First-principles data

r²SCAN predicts that Ti<sub>5</sub>Mn<sub>4</sub>Al (space group P4/mmm) has an interband ε2 (0.5 eV) of 39, an interband ε2 (0.75 eV) of 36, an interband ε2 (1 eV) of 37, an interband ε2 (1.25 eV) of 27, an interband ε2 (1.5 eV) of 25 and an interband ε2 (2 eV) of 25.